Calculated properties

VMnCsCl$_6$ [No. 149], neutral H$_{\mathrm{i}}$ center, 27-atom cell
functional: DFT-PBEsol
density of states N(E) averaged over approximately E$_F$ ± 0.4 eV: 0.424 states/eV per atom
spin polarization near the Fermi level: 100 %
M$_{tot}$ per cell: 22 μ_B
largest local magnetic moment (spin contribution): 4.371 μ_B

GaCuHf$_4$C$_2$ [No. 187]
functional: DFT-PBEsol
density of states N(E) averaged over approximately E$_F$ ± 0.4 eV: 0.496 states/eV per atom